Compound  Symmetry  System  Functional  Remark  Result
β-Ga2O3  #12  pair made of a gallium vacancy and titanium incorporated on the gallium sublattice, charge +1, spin 1/2, on the Ga site with 4 O at a mean 1.84 Å and the Ga site with 4 O at a mean 1.84 Å, about C2 symmetry, nucleus: Ga with 6 O at 1.92 to 2.10 Å, 1.99 Å from the atom with the most spin, mean of 4 alike  HSE06  the ground state is unsure; may be spin-contaminated  ⁶⁹Ga quadrupole coupling constant 12.1 MHz; asymmetry of the EFG tensor 0.30; Voronoi spin population of the atom -0.006 electrons; local s-channel spin population (PAW-sphere projection) -0.005 electrons; atomic p spin population ρp (PAW sphere) -0.008 electrons; Nd↑ − Nd↓ in the atom's PAW sphere 0.001 electrons
wurtzite GaN  P63mc  Cd on Ga's site, charge 0, spin 1/2, about Cs symmetry, nucleus: Ga with 4 N at 1.94 to 1.95 Å, 3.52 Å from the atom with the most spin  HSE06  -  ⁶⁹Ga quadrupole coupling constant -1.70 MHz; asymmetry of the EFG tensor 0.83; Voronoi spin population of the atom -0.002 electrons; local s-channel spin population (PAW-sphere projection) -0.001 electrons; atomic p spin population ρp (PAW sphere) -0.002 electrons; Nd↑ − Nd↓ in the atom's PAW sphere 0.001 electrons
bixbyite In2O3  Ia-3  Al on In's site next to Ga on In's site, charge +1, spin 1/2, on the In site with 6 O at a mean 2.18 Å and the In site with 6 O at a mean 2.19 Å, about C1 symmetry, nucleus: Ga with 5 O at 1.91 to 2.06 Å, part of the defect, 2.71 Å from the atom with the most spin  DD-PBE0 on HSE06 geometries  the sign means little, as η is near 1  ⁶⁹Ga quadrupole coupling constant -15.2 MHz
InGaZnO4  P2/m  W on In's site next to Zn on Ga's site, Ga and Zn ordered in rows, charge 0, spin 1, on the In site with 6 O at a mean 2.19 Å, about Cs symmetry, nucleus: Ga with 5 O at 1.86 to 2.16 Å, 3.6 Å from the atom with the most spin  PBEsol on HSE06 geometries  sensitive to the k-mesh  ⁶⁹Ga quadrupole coupling constant 13.7 MHz; Voronoi spin population of the atom 0.001 electrons
MgO  #225  pair made of an oxygen vacancy and gallium incorporated on the magnesium sublattice, charge 0, spin 1/2, about C4v symmetry, nucleus: Ga with 5 O at 2.23 to 2.34 Å, part of the defect and with the most spin  DD-PBE0 on HSE06 geometries  -  ⁶⁹Ga quadrupole coupling constant -18.5 MHz; Voronoi spin population of the atom 0.237 electrons
monoclinic ZrO2  #14  pair made of titanium incorporated on the zirconium sublattice and gallium incorporated on the zirconium sublattice, charge 0, spin 1/2, about C1 symmetry, nucleus: Ga with 4 O at 1.90 to 1.99 Å, part of the defect, 2.61 Å from the atom with the most spin  r2SCAN on HSE06 geometries  a lower, rearranged state exists  ⁶⁹Ga quadrupole coupling constant 25.5 MHz; Voronoi spin population of the atom -0.004 electrons
α-Al2O3  #167  pair made of gallium incorporated on the aluminum sublattice and carbon incorporated on the oxygen sublattice, charge 0, spin 1, about C1 symmetry, nucleus: Ga with 1 C at 1.90 Å and 5 O at 1.90 to 2.11 Å, part of the defect, 1.9 Å from the atom with the most spin  PBEsol on HSE06 geometries  -  ⁶⁹Ga quadrupole coupling constant -43.4 MHz; Voronoi spin population of the atom 0.027 electrons